{"compound": "N_O point defect close to the interface of amorphous Al2O3 on amorphous InGa3Zn2O8", "system": "d_int = 6.3 Å (in a-InGa3Zn2O8, from interface #1)", "method": "r2SCAN", "remark": "one site in one model; a metastable level in HSE06; the glass itself may hold the carrier; the same calculation in HSE06 missed its lab check", "thermodynamic charge-state transition energy (+1/0) measured from the valence band top of amorphous InGa3Zn2O8 [eV]": 1.13, "thermodynamic charge-state transition energy (0/-1) measured from the valence band top of amorphous InGa3Zn2O8 [eV]": 1.31}
{"compound": "SiH2I(ads) on (Ni,Si)-terminated NiSi(111) with CO(ads) already present at 8.6 nm⁻²", "system": "1.16 nm² of surface per periodic cell", "method": "rev-vdW-DF2", "remark": "the surface itself rearranges; the layer rearranges into a higher form than its reference, and a lower one may exist", "shortest Si_ads–Si_surf distance [Å]": 2.40, "internal Si-H bond length of the adsorbate [Å]": 1.49, "internal Si-I bond length of the adsorbate [Å]": 2.44}
{"compound": "uncovered (10-10) surface of hexagonal wurtzite-type ZnO", "system": "ordered monolayer of the alcohol C8H18O (R-OH → RO* + H*, R = octyl, H* on a surface anion), grafting density 2.98 molecules/nm², 1 per simulation cell", "method": "rev-vdW-DF2", "remark": "this kind of calculation missed its lab check; such changes were mostly too negative", "vacuum level shift ΔE_vac on coating, excluding band bending [eV]": -0.75}
{"compound": "bare Ru(0001)", "system": "C atom (in C14H18Ru; bonded to 3 C) of reacted Ru(EtCp)2 (rearranged), coverage 0.99 per nm²", "method": "RPBE ΔSCF on r²SCAN+rVV10 geometries", "remark": "its lab check passed, but had no case like this; other products may be lower", "C 1s binding energy (referenced to the Fermi level, calibrated to one measured line) [eV]": 284.10}
{"compound": "formation of ring-opened SiOC(CF3)(CHC(CF3)(O))* from cyclo[C(CF3)CHC(CF3)OSiO]* on Ir(111)", "method": "rev-vdW-DF2", "O-Si bond length in the transition state (breaking bond) [Å]": 2.27, "abs(ν_imag) at the TS, rigid slab [cm-1]": 37, "net Bader charge of the adsorbate at the transition state [e]": 0.23, "ZPE correction to the forward barrier [eV]": -0.04}
{"compound": "amorphous In-Ga-Zn oxide (In:Ga:Zn = 2:3:1)", "system": "O atom (bonded to 2 In and 1 Ga; 3.54 Å from the defect) at an O vacancy holding one H (charge -1; as H on metal; the missing O was bonded to 1 In, 2 Ga and 1 Zn; nearest metals Zn at 1.6 Å, Ga at 2.0 Å, Ga at 2.1 Å, In at 2.5 Å and Ga at 2.9 Å)", "method": "r2SCAN", "remark": "not checked against measurements; a learned potential made the glass; it may ionize in a larger cell; metals trap two of the electrons, and in HSE06 such forms are almost never as stable as charge +1; without the cell's charged background, about 0.2 eV higher per unit of positive charge; with the core hole its sign may differ", "initial-state oxygen 1s core-electron binding energy minus its mean value in the film without defects [eV]": -0.58, "O 1s binding energy shift in the initial-state approximation, relative to the same atom without the defect [eV]": -0.31}
{"compound": "the reaction SiHCl3* → SiCl3* + H* on Si-terminated MnP-type RhSi(011) (axes b < a < c) precovered with 10.1 F per nm²", "system": "1.58 nm² cell", "method": "harmonic transition-state theory on rev-vdW-DF2", "remark": "this method missed its lab check on clean surfaces' barriers; the surface itself rearranges; the layer rearranges into a lower form than its reference; the layer has a lower arrangement that the search missed; counts from the reactant's rearranged layer; the top may be too high, as its layer is in a higher form than the reactant's; may include a further rebuilding of the surface; may be too fast, as any rise to the separated fragments isn't counted", "200 °C forward rate constant, log10(k/s⁻¹)": 5.2, "300 °C forward rate constant, log10(k/s⁻¹)": 6.3, "400 °C forward rate constant, log10(k/s⁻¹)": 7.1}
{"compound": "gas-phase ligand-exchange reaction ZrH2F2 + SiH4 → ZrH3F + SiH3F", "method": "r²SCAN-D4//ωB97X-D3(BJ)", "remark": "not checked against measurements; the saddle lies below the separated products", "activation enthalpy at 298 K relative to the separated reactants on the singlet surface [kJ mol⁻¹]": 92.2}
{"compound": "HfO2", "system": "PKA on the O sublattice, baddeleyite-type monoclinic cell, a < b < c, β = 99°, recoil atom bonded to 3 Hf, 192-atom supercell at 0 K, PKA direction [0.28 -0.91 -1], 45° off the direction to a bonded neighbour, impact parameter 0.3 Å to the O atom 2.5 Å ahead, single trajectory, PKA energy 39.1 eV", "method": "r2SCAN", "remark": "not checked against measurements; the pseudopotentials are a few % off in the closest collision", "trajectory maximum of E_pot − E_pot(perfect crystal) [eV]": 28.82}
{"compound": "B-Nb2O5", "space_group": "C2/c", "system": "Er on Nb's site, with the pure elements as reservoirs", "method": "rev-vdW-DF2 with HSE06 band edges", "remark": "the guest's 4f shell is frozen; not checked against measurements", "defect formation energy with EF halfway between the VBM and CBM [eV]": 1.02, "stable charge state q at midgap EF [e]": -2}
{"compound": "splitting of chemisorbed W(C6H6) into a tungsten adatom and adsorbed C6H6 on W(110)", "method": "rev-vdW-DF2", "remark": "this method missed its lab check; an adsorbate's ring lies on the surface, and has nearly left its metal", "reaction barrier measured from the adsorbed reactant [eV]": 0.43}
{"compound": "cyclo[CH2CH2CH2CH2CH2CH2] adsorbate on the Si/Ti-terminated (131) surface of C54-phase TiSi2 (axis setting a < b < c)", "method": "r²SCAN+rVV10//rev-vdW-DF2", "remark": "the same calculation in rev-vdW-DF2 missed its lab check on binding energies", "adsorption Gibbs free energy ΔG_ads(T, p) at T = 200 °C and p = 10 Pa, harmonic approximation [eV]": 0.30, "adsorption Gibbs free energy ΔG_ads(T, p) at T = 300 °C and p = 10 Pa, harmonic approximation [eV]": 0.53, "adsorption Gibbs free energy ΔG_ads(T, p) at T = 400 °C and p = 10 Pa, harmonic approximation [eV]": 0.77}
{"compound": "F-terminated α-Al2O3(0001) (10.2 F/nm²)", "system": "ligand transfer F* + BCl3 → Cl* + BFCl2, which hands Cl to a top Al atom (originally bonded to 2 O and 2 F), simulation cell with a 1.37 nm² cross-section parallel to the surface", "method": "r²SCAN+rVV10", "remark": "the starting site has a lower form", "Cl-Al separation at the saddle point (bond formed in the reaction) [Å]": 2.17, "B-F separation at the saddle point (bond formed in the reaction) [Å]": 1.43, "r(B-Cl) at the TS, bond broken [Å]": 2.45, "r(F-Al) at the TS, bond broken [Å]": 1.95, "lower limit of the imaginary vibrational frequency at the transition state [cm-1]": 98}
{"compound": "F dopant at the O site of amorphous In-Ga-O with cation ratio In:Ga = 2:1", "system": "O site, originally CN = 3 with r(O–Ga) = 1.86, 1.94 Å and r(O–In) = 2.26 Å", "method": "DD-PBE0", "remark": "a learned potential made the glass; not checked against measurements; one site in one model", "Fermi level, counted upwards from the conduction band minimum, at which the ion takes two electrons and parts into a neutral O vacancy and a distant ion (charge +1) [eV]": 0.82}
{"compound": "clean Si(001)-2×1", "system": "band of the antisymmetric B-H stretch of BH2 bonded to two Ge (one mode per cell) at the reacting site after the step BH3(g) → BH2* + H* (at the two atoms of one dimer (bare Ge and bare Ge)), 2.4 nm² cell", "method": "r²SCAN+rVV10", "remark": "not checked against measurements; the product may have lower forms", "infrared intensity per cell for polarization perpendicular to the surface [km/mol]": 0.0}
{"compound": "a-In–Ga–Zn–O with cation ratio In:Ga:Zn = 5:1:6", "system": "O atom (of a hydroxyl; neighbours In at 2.06 Å (which has 6 O), In at 2.42 Å (5 O); H at 0.983 Å; 0.98 Å from the defect) at interstitial H (charge +1; as a hydroxyl; nearest metals Ga at 2.4 Å, In at 2.6 Å, Zn at 2.9 Å, In at 3.1 Å and In at 3.2 Å), broadened by 1 eV, energy scale aligned to the experimental peak of ZnO", "method": "LAK with a full core hole on r²SCAN geometries", "remark": "such values missed their lab check; a learned potential made the glass", "photon energy at which the O K-edge absorption cross section first reaches 0.25 Mb [eV]": 532.54, "O K-edge XAS centroid (528–548 eV) [eV]": 539.12, "X-ray absorption peak energy Ep (O K edge, 1st of 4 peaks) [eV]": 533.7, "O K-edge XAS peak position (peak 2 of 4) [eV]": 536.5, "O K-edge XAS peak energy E_peak (3rd of 4) [eV]": 538.2, "4th peak energy in O K-XANES (of 4 peaks) [eV]": 544.2}
{"compound": "NbAl3", "space_group": "I4/mmm", "system": "migration of the sulfur interstitial", "method": "PBEsol on rescaled r²SCAN geometries", "remark": "not checked against measurements; reaching this path from the most stable site may cost more", "energy barrier to diffusion parallel to the (001) plane uncorrected for zero-point vibrations [eV]": 1.10, "Em in the (001) plane (incl. r2SCAN ZPE) [eV]": 1.08}
{"compound": "InGaZnO4 (amorphous, low density, 4.75 g/cm³)", "system": "Ga atom (neighbours O at 1.79, 1.82, 1.83 and 1.85 Å; nearest metal Ga at 2.91 Å; 4.41 Å from the defect) at an O vacancy holding one H (charge 0; as H on metal; the missing O was bonded to 2 In and 1 Ga; nearest metals Ga at 1.8 Å, In at 2.3 Å, Zn at 2.9 Å, In at 3.0 Å and Ga at 3.1 Å)", "method": "LAK on r²SCAN geometries", "remark": "a learned potential made the glass; this form is never the stable one in HSE06", "s-like net spin within the atom's PAW radius [electrons]": 0.003, "on-site p spin magnetisation within the PAW radius [electrons]": 0.005, "local d spin magnetization in the PAW sphere [electrons]": 0.001}
{"compound": "HfZrO4", "space_group": "Pc", "system": "defect pair of hafnium-site magnesium and hafnium-site strontium, polar orthorhombic phase, Hf and Zr in alternate (001) planes, charge -1, spin 1/2, about C1 symmetry, nucleus: O with 1 O at 1.33 Å, 1 Mg at 2.13 Å and 1 Zr at 2.27 Å, with the most spin", "method": "HSE06", "remark": "this charge is never the stable one", "¹⁷O A-tensor eigenvalue of smallest magnitude [MHz]": 38.0, "principal component of A(¹⁷O) with the second-largest magnitude [MHz]": 41.5, "¹⁷O HFC principal value Aii (greatest in magnitude) [MHz]": -200, "core-polarization contribution to the ¹⁷O isotropic hyperfine coupling constant [MHz]": 65.8}
{"compound": "unsupported (001) nanosheet comprising 6 cationic layers of m-ZrO2 (P21/c)", "system": "after adsorption of 3 H2O per 27 Å² on each of the two surfaces", "method": "PBEsol on r²SCAN+rVV10 geometries", "remark": "not checked against measurements; sensitive to the arrangement of H", "magnitude of the vacuum-level offset between the two faces [eV]": 0.00}
{"compound": "wurtzite GaN", "space_group": "P63mc", "system": "Mn on Ga's site next to P on N's site, charge 0, spin 2, about C3v symmetry", "method": "HSE06", "total spin population on the Ga atoms [electrons]": 0.09, "total spin population on the Mn atoms [electrons]": 3.92, "total spin population on the N atoms [electrons]": 0.17, "total spin population on the P atoms [electrons]": -0.19}
{"compound": "cubic SrTiO3 (Pm-3m) with Sb on 6.25% of the Ti sites (1.0×10²¹ cm⁻³)", "system": "periodic array of neutral dopants, at the undoped r2SCAN lattice, no spin-orbit coupling", "method": "HSE06 on r²SCAN geometries", "remark": "not checked against measurements; forms that distort the whole host were lower", "change in energy with doping of the lowest level arising from valence band edge splitting [eV]": -0.213, "lowest-sublevel spectral weight of the split valence band edge Ev [%]": 21, "energy shift upon doping of the second-lowest component of the split valence band maximum [eV]": -0.052, "spectral weight w of the second-lowest-lying state split from the VB edge [%]": 78}
{"compound": "amorphous GeO2 network", "system": "reaction Ge-O + NH3 → Ge-NH2 + H-O of one molecule with one Ge-O bond, for one 1.77 Å Ge–O bond chosen for its low-energy transition state, attacked Ge coordinated by 4 O, leaving O by 2 Ge, Ge–O–Ge angle 114°", "method": "rev-vdW-DF2 on r²SCAN+rVV10 geometries", "remark": "the same calculation in r2SCAN+rVV10 missed its lab check on reaction energies; a learned potential made the glass", "ΔEr with respect to the isolated gas molecule and the empty glass host (exothermic if < 0) [eV]": -0.67}
{"compound": "TiAl", "space_group": "P4/mmm", "system": "free-standing wire, 1.71 nm across and running along [110],, indices of the four-atom cell, 40 atoms per repeat (Al20Ti20), 300 K, axial current", "method": "PBEsol on rescaled r²SCAN geometries", "remark": "not checked against measurements", "G_ball [G₀]": 15.5, "Sharvin conductance per unit area [×10¹⁵ S/m²]": 0.532, "bulk-normalized ballistic conductance per area": 0.599, "electrical conductivity normalized to the bulk value for the same constant relaxation time": 0.357, "percentage of ballistic conductance carried by majority-spin electrons [%]": 46}
{"compound": "AA-stacked bilayer 1T-CdI2", "system": "stacking written from the bottom layer up, anion sites capitalized", "method": "rev-vdW-DF2", "remark": "not checked against measurements; sensitive to the choice of valence shells", "spacing of the atomic planes bounding the van der Waals gap [Å]": 3.412}
{"compound": "WC", "space_group": "P-6m2", "system": "free-standing 1.28 nm thick (0001) film, 9 atomic layers, both faces W-terminated, with 6.8 Cl atoms/nm² adsorbed in an ordered layer on the top face, 300 K, current along [1-100]", "method": "PBEsol on rescaled r²SCAN geometries", "remark": "not checked against measurements; the adsorbed atoms are so close that they probably repel and overlap", "ballistic conductance per unit width at E − EF = -0.2 eV [G₀/nm]": 5.71, "ballistic conductance per unit width at E − EF = -0.1 eV [G₀/nm]": 5.99, "ballistic conductance per unit width at E − EF = +0.1 eV [G₀/nm]": 6.65, "ballistic conductance per unit width at E − EF = +0.2 eV [G₀/nm]": 6.98}
{"compound": "HfO2 (amorphous) contacted on both sides by Ti3AlC(001)", "system": "interstitial O (1.2 Å outside the electrode's outer plane; nearest its centre are O at 0.0 Å, Al at 1.8 Å and Hf at 2.0 Å) in a stack", "method": "PBEsol on r²SCAN geometries", "remark": "atoms' shifts narrowly missed their lab check; one small model of the interface; includes a wider rearrangement of the stack; the stack's own moments are left out", "defect-induced initial-state Al 2p core-level shift for one atom 1.8 Å from the defect center [eV]": 0.43, "defect-induced initial-state Hf 4f core-level shift for one atom 2.0 Å from the defect center [eV]": -0.02, "defect-induced initial-state Ti 2p core-level shift for one atom 2.2 Å from the defect center [eV]": 0.35, "defect-induced initial-state Ti 2p core-level shift for one atom 2.4 Å from the defect center [eV]": 0.28, "defect-induced initial-state O 1s core-level shift for one atom 2.7 Å from the defect center [eV]": -0.07, "defect-induced initial-state O 1s core-level shift for one atom 2.8 Å from the defect center [eV]": -0.14}
{"compound": "OH-terminated α-cristobalite SiO2(101) with 4.9 single Si-OH groups per nm²", "system": "band of the bend of OH bonded to Ru (one mode per cell) at the reacting site after the step O-Ru(C5H5)* + H2O + H2O → O-Ru(OH)* + CpH + H2O (earlier: RuCp2 binds at O-H and loses Cp as CpH), cell covering 1.6 square nanometres", "method": "PBEsol", "remark": "not checked against measurements; the product may have lower forms", "infrared intensity per cell for polarization perpendicular to the surface [km/mol]": 5.9}
{"compound": "ZnTe", "space_group": "F-43m", "system": "zinc-site antimony, overall spin moment 1 μB when the defect charge is +2, 0 μB when it is +1", "method": "DD-r²SCAN", "generalized coordinate change ΔQ, charge states +2/+1 [amu^½ Å]": 2.40, "maximum atomic displacement between charge states +2 and +1 [Å]": 0.08}
{"compound": "a-In–Ga–Zn–O with cation ratio In:Ga:Zn = 2:1:2", "system": "O atom (bonded to 1 In, 1 Ga and 2 Zn at 1.90 to 2.46 Å), defect-free, melt-quenched sample 7", "method": "LAK on r²SCAN geometries", "remark": "such values missed their lab check; a learned potential made the glass", "C_Q(¹⁷O) [MHz]": 4.36}
{"compound": "amorphous In-Zn-O with In:Zn = 1:1", "system": "O atom (bonded to 2 In and 2 Zn; 3.23 Å from the defect) at an O vacancy with one H 4.2 Å away (charge +1; as H on metal; the missing O was bonded to 3 In and 1 Zn; the metals nearest to the vacant site are In at 2.0 Å, In at 2.3 Å, In at 2.5 Å, Zn at 2.6 Å and Zn at 2.6 Å)", "method": "HSE06 on r²SCAN geometries", "remark": "such values missed their lab check; a learned potential made the glass", "C_Q(¹⁷O) [MHz]": -2.22}
{"compound": "surface reaction N2H4(ads) → 2 NH2(ads) on Mo(321) with N(CH3)2 preadsorbed at a coverage of 3.6 nm⁻²", "system": "1.11 nm² of surface per periodic cell", "method": "harmonic transition-state theory on rev-vdW-DF2", "remark": "this method missed its lab check on clean surfaces' barriers; any barrier to entering the layer is left out", "log10 of the probability of reaction per impinging gas molecule at 300 °C, provided the layer does not block it": 0.0}